crystal; system; functional; remark; distance from the sheet's mid-plane [Å]
Nb adatom on a free-standing 1H-MoS2 monolayer with two neighbouring V_S2 column vacancies, top and bottom S missing in each; adsorbed state, relaxed; r²SCAN+rVV10; this method missed its lab check; 1.66